{"compound": "polar orthorhombic (Pca21) ZrO2 with Ti on 6.25% of the cation sites", "system": "clamped to the polar phase's (111) plane at -1% biaxial strain, in its own lowest orientation, one quasi-random Zr30Ti2O64 cell", "method": "r2SCAN+rVV10", "remark": "not checked against measurements", "total energy relative to the ferroelectric orthorhombic (Pca2_1) film [meV per formula unit]": 0.0}